Calculated properties

Formula	Symmetry	Theory	Remark	Net magnetic moment [μB per atom]
BaAg₂Se₂	#62	HSE06+D3	-	0.00
layered perovskite neodymium dititanate	-	r2SCAN meta-GGA	4f moments left out	0.00
GeSiH₃	#12	r2SCAN+rVV10	-	0.00
NaHCl₂	#166	r2SCAN+rVV10	-	0.00
Sc₂CoNi	#225	r2SCAN+rVV10	-	0.27
Rb₂Si₄O₉	#12	r2SCAN meta-GGA	-	0.00
Ba₂HfSi₂O₈	#147	r2SCAN meta-GGA	-	0.00
Sr₅Ca₄MgTe₁₀	#2	r2SCAN meta-GGA	-	0.00
KY2CuO4	P-3m1	r2SCAN meta-GGA	-	0.00
Th₂NiC₂	#139	r2SCAN meta-GGA	-	0.00
NbVO3F	Cc	r2SCAN+U	-	0.00
Al2MoN4	I-42d	r2SCAN meta-GGA	-	0.00